Computed values

Calculations on the reaction Mo(CH2CHCH2)Cp(CO)2* + O* → Mo(CH2CHCH2)(CO)2* + cyclo[CH(O)CHCHCHCH]* on Mo(321) with harmonic transition-state theory on optB88-vdW//rev-vdW-DF2 (remark: the same calculation in rev-vdW-DF2 missed its lab check on barriers; the barrier may be far too high, as the path may not begin at the reactant's lowest pose; only an estimate, as no saddle converged) yield a log₁₀(k_−1/s⁻¹), reverse step, per site with θ = 1 for each reacting adsorbate, T = 300 °C of -4.8. With r2SCAN meta-GGA, we obtain for an O atom (bonded to 1 Ga and 2 Zn; 3.06 Å from the defect) at an O vacancy holding one H (charge +1; as H on metal; the missing O was bonded to 1 Ga and 3 Zn; nearest metals Zn at 1.8 Å, Zn at 1.8 Å, Zn at 2.2 Å, Ga at 2.7 Å and Zn at 3.3 Å) in In-Ga-Zn oxide (amorphous, 1:1:2 metal atomic ratio) (remark: not checked against measurements; a learned potential made the glass; without the cell's charged background, about 0.2 eV higher per unit of positive charge; with the core hole its sign may differ) an initial-state contribution to the O 1s binding energy shift from the average over O atoms in the defect-free film of -0.19 eV and an O 1s binding energy shift in the initial-state approximation, relative to the same atom without the defect of 0.27 eV.